Relaxed structures from a DFT study of a neutral Pb atom on Ge's site in clean Ge(001)-2×1

They can include metastable forms and reference structures, such as a clean host or a free molecule. Learned potentials proposed many of the starting structures, and made any amorphous part.

A slab (Ge111H16Pb), relaxed in r2SCAN+rVV10 with the first 32 atoms held:
128
Lattice="11.3144 0 0 0 11.3144 0 0 0 32.5" pbc="T T F"
H 3.415 0.586 6
H 9.072 0.586 6
H 5.071 2.242 6
H 10.728 2.242 6
H 0.586 3.415 6
H 6.244 3.415 6
H 2.242 5.071 6
H 7.899 5.071 6
H 3.415 6.244 6
H 9.072 6.244 6
H 5.071 7.899 6
H 10.728 7.899 6
H 0.586 9.072 6
H 6.244 9.072 6
H 2.242 10.728 6
H 7.899 10.728 6
Ge 4.243 1.414 7
Ge 9.9 1.414 7
Ge 1.414 4.243 7
Ge 7.072 4.243 7
Ge 4.243 7.072 7
Ge 9.9 7.072 7
Ge 1.414 9.9 7
Ge 7.072 9.9 7
Ge 0 0 8.414
Ge 5.657 0 8.414
Ge 2.829 2.829 8.414
Ge 8.486 2.829 8.414
Ge 0 5.657 8.414
Ge 5.657 5.657 8.414
Ge 2.829 8.486 8.414
Ge 8.486 8.486 8.414
Ge 1.415 1.415 9.818
Ge 7.071 1.414 9.824
Ge 4.243 4.243 9.825
Ge 9.9 4.243 9.818
Ge 1.414 7.071 9.824
Ge 7.072 7.072 9.818
Ge 4.243 9.9 9.818
Ge 9.9 9.9 9.824
Ge 2.829 0 11.226
Ge 8.486 0 11.237
Ge 0 2.829 11.226
Ge 5.657 2.828 11.238
Ge 2.828 5.657 11.238
Ge 8.486 5.657 11.226
Ge 0 8.486 11.237
Ge 5.657 8.486 11.226
Ge 4.238 1.409 12.644
Ge 9.905 1.419 12.643
Ge 1.409 4.238 12.645
Ge 7.077 4.247 12.644
Ge 4.247 7.077 12.644
Ge 9.896 7.067 12.645
Ge 1.419 9.905 12.643
Ge 7.067 9.896 12.645
Ge 0.004 0.004 14.056
Ge 2.818 2.818 14.056
Ge 8.497 2.838 14.057
Ge 5.661 5.661 14.054
Ge 11.31 5.653 14.058
Ge 2.838 8.497 14.057
Ge 8.477 8.477 14.057
Ge 5.653 11.31 14.058
Ge 7.076 1.417 15.448
Ge 4.239 4.239 15.446
Ge 1.417 7.076 15.448
Ge 9.898 9.898 15.45
Ge 1.41 1.41 15.491
Ge 9.904 4.245 15.493
Ge 7.068 7.068 15.487
Ge 4.245 9.903 15.493
Ge 5.658 2.829 16.849
Ge 2.829 5.658 16.849
Ge 2.827 0.001 16.915
Ge 8.486 0 16.855
Ge 0.001 2.827 16.915
Ge 8.482 5.657 16.91
Ge 0 8.486 16.855
Ge 5.658 8.482 16.91
Ge 4.266 1.439 18.294
Ge 9.875 1.395 18.301
Ge 7.047 4.222 18.296
Ge 1.44 4.266 18.295
Ge 4.222 7.046 18.295
Ge 9.916 7.096 18.294
Ge 1.395 9.875 18.301
Ge 7.096 9.915 18.295
Ge 5.677 0.016 19.7
Ge 8.431 2.786 19.715
Ge 2.89 2.89 19.712
Ge 5.637 5.637 19.714
Ge 0.016 5.678 19.699
Ge 2.787 8.43 19.715
Ge 8.533 8.532 19.72
Ge 11.292 11.292 19.71
Ge 1.437 1.439 21.004
Ge 9.879 4.236 21.025
Ge 7.084 7.086 21.036
Ge 4.234 9.881 21.025
Ge 7.048 1.391 21.212
Ge 4.27 4.269 21.243
Ge 1.392 7.047 21.212
Ge 9.917 9.915 21.227
Ge 2.823 0.003 22.398
Ge 0.001 2.826 22.398
Ge 8.47 5.647 22.439
Ge 5.645 8.473 22.44
Ge 5.655 2.806 22.68
Ge 2.808 5.654 22.68
Ge -0.001 8.471 22.666
Ge 8.473 11.312 22.666
Ge 4.085 1.428 24.007
Ge 9.888 1.54 23.984
Ge 1.432 4.083 24.008
Ge 7.292 4.108 23.992
Ge 9.756 7.111 24.03
Ge 4.113 7.289 23.992
Ge 7.115 9.754 24.032
Ge 1.543 9.883 23.986
Ge 0.697 0.693 24.769
Ge 10.605 4.945 24.792
Ge 4.949 10.601 24.792
Pb 6.383 6.378 25.13
Ge 2.381 2.377 25.615
Ge 8.969 3.207 25.605
Ge 3.212 8.964 25.606
Ge 8.322 8.318 25.724

A slab (Ge111H16Pb), relaxed in r2SCAN+rVV10 with the first 32 atoms held:
128
Lattice="11.3144 0 0 0 11.3144 0 0 0 32.5" pbc="T T F"
H 3.415 0.586 6
H 9.072 0.586 6
H 5.071 2.242 6
H 10.728 2.242 6
H 0.586 3.415 6
H 6.244 3.415 6
H 2.242 5.071 6
H 7.899 5.071 6
H 3.415 6.244 6
H 9.072 6.244 6
H 5.071 7.899 6
H 10.728 7.899 6
H 0.586 9.072 6
H 6.244 9.072 6
H 2.242 10.728 6
H 7.899 10.728 6
Ge 4.243 1.414 7
Ge 9.9 1.414 7
Ge 1.414 4.243 7
Ge 7.072 4.243 7
Ge 4.243 7.072 7
Ge 9.9 7.072 7
Ge 1.414 9.9 7
Ge 7.072 9.9 7
Ge 0 0 8.414
Ge 5.657 0 8.414
Ge 2.829 2.829 8.414
Ge 8.486 2.829 8.414
Ge 0 5.657 8.414
Ge 5.657 5.657 8.414
Ge 2.829 8.486 8.414
Ge 8.486 8.486 8.414
Ge 1.414 1.414 9.818
Ge 7.072 1.414 9.824
Ge 4.243 4.243 9.824
Ge 9.9 4.244 9.819
Ge 1.414 7.071 9.824
Ge 7.071 7.072 9.818
Ge 4.243 9.9 9.819
Ge 9.9 9.9 9.824
Ge 2.829 0.001 11.226
Ge 8.486 0 11.237
Ge 0 2.829 11.226
Ge 5.657 2.828 11.237
Ge 2.828 5.657 11.237
Ge 8.485 5.658 11.227
Ge 0 8.486 11.237
Ge 5.657 8.485 11.227
Ge 4.238 1.41 12.645
Ge 9.905 1.419 12.644
Ge 1.41 4.237 12.644
Ge 7.076 4.247 12.644
Ge 4.247 7.075 12.644
Ge 9.896 7.068 12.645
Ge 1.419 9.905 12.644
Ge 7.068 9.895 12.644
Ge 0.011 0.011 14.056
Ge 2.824 2.825 14.058
Ge 8.489 2.833 14.057
Ge 11.304 5.646 14.055
Ge 5.665 5.664 14.056
Ge 2.833 8.49 14.056
Ge 8.483 8.484 14.059
Ge 5.647 11.303 14.055
Ge 7.065 1.412 15.446
Ge 1.409 7.068 15.446
Ge 1.419 1.416 15.491
Ge 4.244 4.247 15.454
Ge 9.898 4.238 15.491
Ge 7.075 7.072 15.485
Ge 4.241 9.895 15.491
Ge 9.906 9.909 15.452
Ge 8.484 0.008 16.853
Ge 0.003 2.828 16.913
Ge 5.653 2.824 16.856
Ge 2.824 5.661 16.856
Ge 8.484 5.656 16.909
Ge 0.001 8.485 16.853
Ge 5.66 8.481 16.908
Ge 2.831 11.313 16.913
Ge 4.266 1.428 18.304
Ge 9.879 1.399 18.3
Ge 7.049 4.219 18.294
Ge 1.434 4.265 18.301
Ge 4.226 7.047 18.298
Ge 9.919 7.091 18.291
Ge 1.4 9.873 18.296
Ge 7.097 9.917 18.287
Ge 5.716 0.036 19.711
Ge 2.849 2.85 19.713
Ge 8.468 2.824 19.718
Ge 5.602 5.595 19.713
Ge 0.041 5.71 19.712
Ge 2.823 8.468 19.715
Ge 8.503 8.503 19.705
Ge 11.259 11.253 19.701
Ge 1.373 1.402 21.005
Ge 9.893 4.299 21.049
Ge 7.036 7.062 21.012
Ge 4.269 9.922 21.044
Ge 7.1 1.423 21.209
Ge 4.228 4.214 21.238
Ge 1.438 7.086 21.208
Ge 9.884 9.871 21.218
Ge 2.811 0.02 22.406
Ge 11.293 2.835 22.409
Ge 8.441 5.7 22.45
Ge 5.658 8.467 22.441
Ge 5.677 2.804 22.667
Ge 2.82 5.658 22.668
Ge 0.019 8.483 22.659
Ge 8.498 11.312 22.663
Ge 4.298 1.245 24.008
Ge 10.089 1.328 24.017
Ge 1.283 4.24 23.994
Ge 7.093 4.311 24.011
Ge 9.97 6.931 24.012
Ge 4.356 7.031 24.025
Ge 6.967 9.906 23.997
Ge 1.389 10.05 23.999
Ge 9.243 3.471 24.745
Ge 3.527 9.185 24.746
Ge 2.162 2.108 24.795
Ge 7.918 7.86 24.901
Ge 0.47 0.414 25.626
Ge 10.891 5.184 25.592
Ge 5.235 10.837 25.59
Pb 6.062 6.001 25.998

A slab (Ge111H16Pb), relaxed in r2SCAN+rVV10 with the first 32 atoms held:
128
Lattice="11.3144 0 0 0 11.3144 0 0 0 32.5" pbc="T T F"
H 3.415 0.586 6
H 9.072 0.586 6
H 5.071 2.242 6
H 10.728 2.242 6
H 0.586 3.415 6
H 6.244 3.415 6
H 2.242 5.071 6
H 7.899 5.071 6
H 3.415 6.244 6
H 9.072 6.244 6
H 5.071 7.899 6
H 10.728 7.899 6
H 0.586 9.072 6
H 6.244 9.072 6
H 2.242 10.728 6
H 7.899 10.728 6
Ge 4.243 1.414 7
Ge 9.9 1.414 7
Ge 1.414 4.243 7
Ge 7.072 4.243 7
Ge 4.243 7.072 7
Ge 9.9 7.072 7
Ge 1.414 9.9 7
Ge 7.072 9.9 7
Ge 0 0 8.414
Ge 5.657 0 8.414
Ge 2.829 2.829 8.414
Ge 8.486 2.829 8.414
Ge 0 5.657 8.414
Ge 5.657 5.657 8.414
Ge 2.829 8.486 8.414
Ge 8.486 8.486 8.414
Ge 1.415 1.413 9.818
Ge 7.071 1.415 9.824
Ge 4.242 4.243 9.824
Ge 9.9 4.243 9.818
Ge 1.414 7.072 9.825
Ge 7.072 7.07 9.819
Ge 4.243 9.9 9.818
Ge 9.9 9.9 9.824
Ge 8.486 0.001 11.237
Ge 0.002 2.829 11.225
Ge 5.655 2.828 11.238
Ge 2.829 5.658 11.237
Ge 8.486 5.656 11.229
Ge -0.001 8.486 11.238
Ge 5.658 8.486 11.225
Ge 2.828 11.313 11.227
Ge 4.237 1.408 12.645
Ge 9.905 1.421 12.641
Ge 1.411 4.238 12.644
Ge 7.074 4.245 12.645
Ge 4.248 7.078 12.642
Ge 9.895 7.068 12.646
Ge 1.417 9.905 12.647
Ge 7.068 9.895 12.643
Ge 0.008 0.013 14.057
Ge 2.824 2.824 14.058
Ge 8.489 2.83 14.056
Ge 11.306 5.646 14.056
Ge 5.666 5.67 14.056
Ge 2.833 8.488 14.057
Ge 8.481 8.483 14.059
Ge 5.647 11.302 14.056
Ge 7.074 1.4 15.448
Ge 4.249 4.245 15.447
Ge 1.412 1.422 15.493
Ge 9.89 4.244 15.487
Ge 1.416 7.062 15.45
Ge 7.072 7.078 15.492
Ge 4.237 9.897 15.491
Ge 9.906 9.905 15.451
Ge 5.671 2.83 16.842
Ge 0.007 8.486 16.848
Ge 2.826 0.003 16.91
Ge 11.3 2.832 16.911
Ge 2.83 5.647 16.858
Ge 8.488 5.666 16.915
Ge 5.65 8.483 16.916
Ge 8.482 11.301 16.866
Ge 4.271 1.446 18.277
Ge 9.866 1.398 18.301
Ge 7.053 4.226 18.294
Ge 1.414 4.27 18.298
Ge 4.221 7.041 18.303
Ge 9.924 7.109 18.298
Ge 1.391 9.88 18.295
Ge 7.087 9.903 18.313
Ge 5.701 0.06 19.699
Ge 2.839 2.842 19.683
Ge 8.472 2.832 19.722
Ge 5.617 5.603 19.72
Ge 0.048 5.734 19.722
Ge 2.81 8.464 19.709
Ge 8.497 8.48 19.74
Ge 11.25 11.257 19.704
Ge 1.428 1.353 20.994
Ge 9.96 4.258 21.041
Ge 4.298 9.886 21.009
Ge 7.112 6.962 21.076
Ge 7.085 1.443 21.209
Ge 4.185 4.239 21.196
Ge 1.425 7.12 21.245
Ge 9.857 9.899 21.231
Ge 0.074 2.806 22.385
Ge 5.723 8.466 22.397
Ge 2.81 11.224 22.402
Ge 8.53 5.559 22.539
Ge 5.525 2.744 22.608
Ge 8.481 0.05 22.678
Ge 2.84 5.691 22.682
Ge 11.275 8.509 22.698
Ge 4.176 1.224 23.975
Ge 10.015 1.518 23.956
Ge 1.274 4.318 24.004
Ge 9.907 6.952 24.043
Ge 4.314 7.216 23.977
Ge 6.909 9.988 23.997
Ge 1.24 10.13 24.045
Pb 6.689 4.388 24.423
Ge 2.072 2.159 24.777
Ge 7.772 7.882 24.831
Ge 3.408 9.334 24.76
Ge 9.199 3.647 24.861
Ge 0.331 0.547 25.623
Ge 10.939 5.289 25.64
Ge 5.185 10.915 25.614
Ge 5.878 6.569 25.871

A slab (Ge111H16Pb), relaxed in r2SCAN+rVV10 with the first 32 atoms held:
128
Lattice="11.3144 0 0 0 11.3144 0 0 0 32.5" pbc="T T F"
H 3.415 0.586 6
H 9.072 0.586 6
H 5.071 2.242 6
H 10.728 2.242 6
H 0.586 3.415 6
H 6.244 3.415 6
H 2.242 5.071 6
H 7.899 5.071 6
H 3.415 6.244 6
H 9.072 6.244 6
H 5.071 7.899 6
H 10.728 7.899 6
H 0.586 9.072 6
H 6.244 9.072 6
H 2.242 10.728 6
H 7.899 10.728 6
Ge 4.243 1.414 7
Ge 9.9 1.414 7
Ge 1.414 4.243 7
Ge 7.072 4.243 7
Ge 4.243 7.072 7
Ge 9.9 7.072 7
Ge 1.414 9.9 7
Ge 7.072 9.9 7
Ge 0 0 8.414
Ge 5.657 0 8.414
Ge 2.829 2.829 8.414
Ge 8.486 2.829 8.414
Ge 0 5.657 8.414
Ge 5.657 5.657 8.414
Ge 2.829 8.486 8.414
Ge 8.486 8.486 8.414
Ge 1.414 1.415 9.818
Ge 7.072 1.414 9.824
Ge 4.243 4.243 9.824
Ge 9.899 4.244 9.819
Ge 1.414 7.071 9.824
Ge 7.072 7.072 9.818
Ge 4.242 9.901 9.818
Ge 9.901 9.9 9.825
Ge 2.827 -0.001 11.227
Ge 8.486 0 11.237
Ge 0 2.83 11.225
Ge 5.657 2.827 11.238
Ge 2.829 5.657 11.237
Ge 8.485 5.658 11.229
Ge 0 8.485 11.238
Ge 5.658 8.488 11.225
Ge 4.237 1.408 12.645
Ge 9.906 1.42 12.642
Ge 1.409 4.239 12.643
Ge 7.074 4.245 12.645
Ge 4.25 7.077 12.641
Ge 9.896 7.067 12.646
Ge 1.419 9.904 12.646
Ge 7.066 9.897 12.644
Ge 0.002 0.004 14.057
Ge 2.816 2.818 14.056
Ge 8.498 2.838 14.056
Ge 5.658 5.661 14.056
Ge 11.312 5.653 14.059
Ge 2.842 8.494 14.056
Ge 8.475 8.478 14.056
Ge 5.652 11.31 14.058
Ge 7.073 1.421 15.446
Ge 4.229 4.245 15.449
Ge 1.411 1.409 15.491
Ge 9.906 4.244 15.492
Ge 1.419 7.078 15.451
Ge 7.073 7.062 15.487
Ge 4.25 9.898 15.493
Ge 9.89 9.902 15.45
Ge 5.659 2.844 16.843
Ge 0 8.493 16.848
Ge 8.475 0.003 16.858
Ge 11.312 2.822 16.916
Ge 2.815 5.654 16.866
Ge 8.495 5.66 16.915
Ge 5.661 8.472 16.911
Ge 2.832 11.312 16.91
Ge 4.275 1.442 18.276
Ge 9.87 1.394 18.303
Ge 7.056 4.225 18.294
Ge 1.418 4.259 18.313
Ge 4.227 7.038 18.301
Ge 9.937 7.096 18.297
Ge 1.394 9.878 18.295
Ge 7.098 9.901 18.298
Ge 5.671 0.012 19.684
Ge 8.432 2.789 19.722
Ge 2.889 2.873 19.698
Ge 5.661 5.644 19.723
Ge 11.308 5.669 19.739
Ge 2.771 8.421 19.704
Ge 8.562 8.536 19.722
Ge 11.291 11.297 19.709
Ge 1.399 1.472 21.008
Ge 7.087 7.131 21.042
Ge 4.18 9.915 20.994
Ge 9.792 4.285 21.078
Ge 7.068 1.357 21.198
Ge 4.274 4.255 21.209
Ge 1.412 7.029 21.229
Ge 9.946 9.914 21.246
Ge 11.297 2.897 22.396
Ge 5.633 8.56 22.384
Ge 2.738 11.299 22.403
Ge 8.389 5.703 22.541
Ge 5.575 2.697 22.611
Ge 8.519 0.012 22.686
Ge 2.879 5.651 22.675
Ge 0.023 8.448 22.694
Ge 4.057 1.344 23.977
Ge 10.047 1.489 23.978
Ge 1.508 4.079 23.995
Ge 9.784 7.081 24.043
Ge 4.349 7.182 23.952
Ge 1.644 9.725 24.043
Ge 7.144 9.756 24.005
Pb 7.223 3.859 24.425
Ge 0.85 0.58 24.757
Ge 10.724 4.954 24.836
Ge 4.984 10.55 24.78
Ge 6.476 6.367 24.86
Ge 2.433 2.355 25.614
Ge 8.118 8.109 25.64
Ge 3.368 8.805 25.621
Ge 9.41 3.061 25.872

A slab (Ge111H16Pb), relaxed in r2SCAN+rVV10 with the first 32 atoms held:
128
Lattice="11.3144 0 0 0 11.3144 0 0 0 32.5" pbc="T T F"
H 3.415 0.586 6
H 9.072 0.586 6
H 5.071 2.242 6
H 10.728 2.242 6
H 0.586 3.415 6
H 6.244 3.415 6
H 2.242 5.071 6
H 7.899 5.071 6
H 3.415 6.244 6
H 9.072 6.244 6
H 5.071 7.899 6
H 10.728 7.899 6
H 0.586 9.072 6
H 6.244 9.072 6
H 2.242 10.728 6
H 7.899 10.728 6
Ge 4.243 1.414 7
Ge 9.9 1.414 7
Ge 1.414 4.243 7
Ge 7.072 4.243 7
Ge 4.243 7.072 7
Ge 9.9 7.072 7
Ge 1.414 9.9 7
Ge 7.072 9.9 7
Ge 0 0 8.414
Ge 5.657 0 8.414
Ge 2.829 2.829 8.414
Ge 8.486 2.829 8.414
Ge 0 5.657 8.414
Ge 5.657 5.657 8.414
Ge 2.829 8.486 8.414
Ge 8.486 8.486 8.414
Ge 1.414 1.414 9.818
Ge 7.072 1.414 9.824
Ge 4.243 4.243 9.824
Ge 9.899 4.243 9.819
Ge 1.414 7.072 9.825
Ge 7.072 7.071 9.818
Ge 4.242 9.9 9.818
Ge 9.901 9.9 9.824
Ge 2.827 -0.001 11.226
Ge 8.487 0.001 11.237
Ge 0.001 2.829 11.225
Ge 5.656 2.828 11.237
Ge 2.829 5.658 11.238
Ge 8.485 5.657 11.228
Ge 0 8.486 11.239
Ge 5.658 8.487 11.225
Ge 4.237 1.409 12.643
Ge 9.907 1.42 12.643
Ge 1.41 4.238 12.643
Ge 7.074 4.246 12.645
Ge 4.249 7.078 12.644
Ge 9.895 7.067 12.646
Ge 1.419 9.905 12.646
Ge 7.067 9.896 12.643
Ge 0.005 0.007 14.058
Ge 2.82 2.82 14.055
Ge 8.495 2.836 14.056
Ge 5.661 5.663 14.058
Ge 11.31 5.651 14.057
Ge 2.839 8.494 14.058
Ge 8.477 8.479 14.057
Ge 5.651 11.309 14.054
Ge 7.075 1.413 15.446
Ge 4.234 4.245 15.449
Ge 1.418 7.072 15.448
Ge 1.413 1.414 15.492
Ge 9.901 4.246 15.49
Ge 7.073 7.068 15.49
Ge 4.248 9.902 15.491
Ge 9.897 9.9 15.451
Ge 5.667 2.841 16.841
Ge 0.003 8.487 16.85
Ge 2.831 0.001 16.911
Ge 11.31 2.828 16.912
Ge 2.818 5.654 16.862
Ge 8.496 5.666 16.917
Ge 5.656 8.478 16.912
Ge 8.478 11.309 16.859
Ge 9.873 1.392 18.297
Ge 4.274 1.452 18.276
Ge 7.055 4.231 18.294
Ge 1.411 4.273 18.309
Ge 4.221 7.042 18.299
Ge 9.937 7.099 18.307
Ge 1.398 9.872 18.293
Ge 7.101 9.896 18.304
Ge 5.68 0.023 19.68
Ge 8.456 2.81 19.71
Ge 2.872 2.878 19.688
Ge 5.648 5.644 19.717
Ge 2.777 8.425 19.711
Ge 8.542 8.51 19.741
Ge 11.284 11.279 19.696
Ge 0.011 5.691 19.753
Ge 1.413 1.431 20.986
Ge 4.22 9.898 20.992
Ge 9.841 4.267 21.088
Ge 7.102 7.06 21.077
Ge 7.079 1.397 21.179
Ge 4.236 4.283 21.2
Ge 9.941 9.9 21.241
Ge 1.417 7.061 21.263
Ge 0.093 2.918 22.379
Ge 5.679 8.551 22.388
Ge 2.773 11.283 22.376
Ge 8.505 0.027 22.65
Ge 5.56 2.727 22.564
Ge 8.474 5.679 22.582
Ge 2.867 5.664 22.719
Ge 11.298 8.455 22.731
Ge 4.054 1.381 23.942
Ge 10.082 1.45 23.95
Ge 1.411 4.17 24.045
Ge 4.275 7.284 23.984
Ge 1.604 9.806 24.021
Ge 7.149 9.792 24.015
Ge 9.843 7.001 24.132
Pb 6.935 4.028 24.525
Ge 0.904 0.69 24.787
Ge 4.981 10.606 24.785
Ge 9.561 3.634 24.908
Ge 6.441 6.619 24.893
Ge 2.48 2.461 25.586
Ge 11.14 5.375 25.596
Ge 3.311 8.917 25.63
Ge 8.202 8.195 25.653

A slab (Ge111H16Pb), relaxed in r2SCAN+rVV10 with the first 32 atoms held:
128
Lattice="11.3144 0 0 0 11.3144 0 0 0 32.5" pbc="T T F"
H 3.415 0.586 6
H 9.072 0.586 6
H 5.071 2.242 6
H 10.728 2.242 6
H 0.586 3.415 6
H 6.244 3.415 6
H 2.242 5.071 6
H 7.899 5.071 6
H 3.415 6.244 6
H 9.072 6.244 6
H 5.071 7.899 6
H 10.728 7.899 6
H 0.586 9.072 6
H 6.244 9.072 6
H 2.242 10.728 6
H 7.899 10.728 6
Ge 4.243 1.414 7
Ge 9.9 1.414 7
Ge 1.414 4.243 7
Ge 7.072 4.243 7
Ge 4.243 7.072 7
Ge 9.9 7.072 7
Ge 1.414 9.9 7
Ge 7.072 9.9 7
Ge 0 0 8.414
Ge 5.657 0 8.414
Ge 2.829 2.829 8.414
Ge 8.486 2.829 8.414
Ge 0 5.657 8.414
Ge 5.657 5.657 8.414
Ge 2.829 8.486 8.414
Ge 8.486 8.486 8.414
Ge 1.415 1.415 9.819
Ge 7.072 1.413 9.823
Ge 4.242 4.244 9.823
Ge 9.9 4.243 9.819
Ge 1.414 7.071 9.824
Ge 7.072 7.072 9.819
Ge 4.243 9.9 9.819
Ge 9.9 9.9 9.824
Ge 2.829 0 11.228
Ge 8.486 0 11.238
Ge 0 2.829 11.227
Ge 5.657 2.829 11.232
Ge 2.828 5.657 11.238
Ge 8.485 5.657 11.228
Ge 0 8.486 11.236
Ge 5.657 8.486 11.227
Ge 4.241 1.413 12.641
Ge 9.905 1.418 12.645
Ge 1.409 4.239 12.646
Ge 7.073 4.244 12.642
Ge 4.248 7.076 12.645
Ge 9.896 7.068 12.644
Ge 1.418 9.904 12.644
Ge 7.067 9.895 12.646
Ge 0.004 0.002 14.059
Ge 5.654 0 14.056
Ge 2.822 2.82 14.056
Ge 8.493 2.837 14.056
Ge 5.66 5.657 14.056
Ge 11.31 5.655 14.059
Ge 2.838 8.496 14.058
Ge 8.477 8.476 14.058
Ge 1.417 1.409 15.487
Ge 7.078 1.415 15.453
Ge 4.235 4.243 15.453
Ge 9.898 4.247 15.487
Ge 1.417 7.076 15.453
Ge 7.07 7.061 15.486
Ge 4.245 9.91 15.486
Ge 9.896 9.896 15.454
Ge 0 2.828 16.897
Ge 5.657 2.83 16.851
Ge 2.824 5.66 16.864
Ge 8.488 5.658 16.918
Ge 0 8.487 16.86
Ge 5.657 8.485 16.893
Ge 2.827 11.313 16.919
Ge 8.488 11.312 16.864
Ge 4.267 1.438 18.296
Ge 9.897 1.394 18.293
Ge 7.049 4.219 18.298
Ge 1.417 4.261 18.294
Ge 4.221 7.071 18.289
Ge 9.925 7.093 18.308
Ge 1.39 9.878 18.309
Ge 7.094 9.899 18.291
Ge 8.452 2.778 19.699
Ge 2.863 2.877 19.699
Ge 0.013 5.673 19.73
Ge 5.642 5.663 19.69
Ge 2.772 8.436 19.729
Ge 8.544 8.534 19.729
Ge 5.672 11.309 19.691
Ge 11.3 11.299 19.729
Ge 1.441 1.437 21.048
Ge 9.865 4.228 21.049
Ge 7.094 7.087 21.04
Ge 4.212 9.893 21.04
Ge 7.122 1.315 21.156
Ge 4.194 4.34 21.155
Ge 1.384 7.055 21.25
Ge 9.932 9.914 21.251
Ge 11.311 2.834 22.427
Ge 5.653 8.49 22.408
Ge 8.496 5.68 22.468
Ge 2.805 11.298 22.466
Ge 2.822 5.662 22.688
Ge 0.001 8.483 22.697
Ge 8.495 11.306 22.689
Pb 5.658 2.827 22.808
Ge 9.883 1.563 24.02
Ge 1.448 4.083 24.024
Ge 9.755 7.142 24.039
Ge 4.269 7.186 24.006
Ge 1.568 9.814 24.042
Ge 7.06 9.773 24.011
Ge 3.948 1.34 24.223
Ge 7.375 4.3 24.228
Ge 0.667 0.637 24.834
Ge 10.662 5.005 24.832
Ge 6.434 6.43 24.895
Ge 4.894 10.524 24.894
Ge 8.09 8.16 25.648
Ge 3.238 8.797 25.645
Ge 2.247 2.37 25.735
Ge 9.083 3.273 25.733

A slab (Ge111H16Pb), relaxed in r2SCAN+rVV10 with the first 32 atoms held:
128
Lattice="11.3144 0 0 0 11.3144 0 0 0 32.5" pbc="T T F"
H 3.415 0.586 6
H 9.072 0.586 6
H 5.071 2.242 6
H 10.728 2.242 6
H 0.586 3.415 6
H 6.244 3.415 6
H 2.242 5.071 6
H 7.899 5.071 6
H 3.415 6.244 6
H 9.072 6.244 6
H 5.071 7.899 6
H 10.728 7.899 6
H 0.586 9.072 6
H 6.244 9.072 6
H 2.242 10.728 6
H 7.899 10.728 6
Ge 4.243 1.414 7
Ge 9.9 1.414 7
Ge 1.414 4.243 7
Ge 7.072 4.243 7
Ge 4.243 7.072 7
Ge 9.9 7.072 7
Ge 1.414 9.9 7
Ge 7.072 9.9 7
Ge 0 0 8.414
Ge 5.657 0 8.414
Ge 2.829 2.829 8.414
Ge 8.486 2.829 8.414
Ge 0 5.657 8.414
Ge 5.657 5.657 8.414
Ge 2.829 8.486 8.414
Ge 8.486 8.486 8.414
Ge 1.414 1.414 9.819
Ge 7.073 1.413 9.823
Ge 4.242 4.244 9.823
Ge 9.9 4.243 9.819
Ge 1.415 7.071 9.824
Ge 7.071 7.071 9.819
Ge 4.243 9.901 9.819
Ge 9.9 9.9 9.824
Ge 2.829 0.001 11.228
Ge 8.486 0 11.238
Ge -0.001 2.829 11.227
Ge 5.657 2.829 11.232
Ge 2.828 5.657 11.238
Ge 8.485 5.657 11.228
Ge 0 8.486 11.237
Ge 5.657 8.486 11.227
Ge 4.242 1.412 12.642
Ge 9.904 1.419 12.646
Ge 1.41 4.238 12.645
Ge 7.073 4.245 12.642
Ge 4.246 7.076 12.646
Ge 9.897 7.068 12.645
Ge 1.418 9.904 12.644
Ge 7.068 9.894 12.645
Ge 0.01 0.009 14.058
Ge 2.828 2.826 14.055
Ge 8.485 2.832 14.056
Ge 11.305 5.648 14.058
Ge 5.666 5.664 14.056
Ge 2.83 8.491 14.059
Ge 8.483 8.482 14.059
Ge 5.649 11.307 14.056
Ge 1.425 1.415 15.486
Ge 7.07 1.408 15.453
Ge 9.891 4.24 15.486
Ge 4.242 4.251 15.453
Ge 1.409 7.069 15.454
Ge 7.077 7.069 15.487
Ge 4.239 9.901 15.487
Ge 9.903 9.905 15.454
Ge 8.488 0 16.865
Ge 0.001 2.828 16.893
Ge 5.654 2.829 16.851
Ge 2.826 5.664 16.864
Ge 8.487 5.658 16.919
Ge 5.658 8.485 16.897
Ge 11.311 8.486 16.86
Ge 2.828 11.312 16.918
Ge 4.267 1.435 18.298
Ge 9.903 1.392 18.292
Ge 7.048 4.217 18.295
Ge 1.415 4.265 18.289
Ge 4.226 7.068 18.296
Ge 9.922 7.094 18.31
Ge 1.393 9.873 18.307
Ge 7.093 9.903 18.293
Ge 5.709 0.033 19.7
Ge 2.822 2.843 19.69
Ge 8.491 2.814 19.692
Ge 5.611 5.621 19.698
Ge 0.051 5.713 19.729
Ge 2.813 8.474 19.73
Ge 8.501 8.5 19.73
Ge 11.268 11.255 19.729
Ge 1.392 1.398 21.041
Ge 9.901 4.28 21.041
Ge 7.042 7.052 21.048
Ge 4.251 9.944 21.05
Ge 7.172 1.362 21.156
Ge 4.148 4.289 21.153
Ge 1.433 7.099 21.249
Ge 9.889 9.866 21.251
Ge 11.3 2.838 22.409
Ge 5.641 8.495 22.427
Ge 2.8 0.001 22.471
Ge 8.497 5.69 22.468
Ge 2.826 5.659 22.687
Ge 0.007 8.482 22.698
Ge 8.497 11.301 22.689
Pb 5.661 2.826 22.808
Ge 10.034 1.413 24.014
Ge 1.309 4.202 24.001
Ge 10.002 6.908 24.046
Ge 4.409 7.025 24.027
Ge 6.932 9.902 24.015
Ge 1.356 10.037 24.037
Ge 4.204 1.1 24.234
Ge 7.16 4.528 24.22
Ge 7.862 7.802 24.83
Ge 3.491 9.125 24.832
Ge 2.071 2.037 24.889
Ge 9.287 3.578 24.896
Ge 0.339 0.387 25.646
Ge 11.017 5.233 25.647
Ge 6.127 6.227 25.734
Ge 5.226 10.701 25.735
